Simulation summary

With rev-vdW-DF2, we obtain for the reaction N2H4* → 2 NH2* on Ru(0001) precovered with 2.9 tmm per nm² (1.02 nm² cell, tmm: trimethylenemethane) a d$_{TS}$(N–N) of the breaking bond of 1.86 Å, a rigid-slab imaginary frequency at the first-order saddle point, given as a positive number of 400 1/cm, a q$_{Bader}$(ads) at the TS of -0.12 e and an E$_{ZPE}$(TS) − E$_{ZPE}$(IS) of -0.11 eV.